4H-SiC, iron interstitial defect (Fe_i), 4H polytype, charge 0, spin 1, about C3v symmetry, nucleus: C with 1 Fe at 1.83 Å and 4 Si at 1.84 to 2.05 Å, 1.83 Å from the atom with the most spin by PBEsol on HSE06 geometries -> isotropic ¹³C hyperfine coupling constant -0.13 MHz, b(¹³C) (where A∥ = a + 2b) -6.00 MHz, integrated spin magnetization in the atom's Voronoi volume 0.313 electrons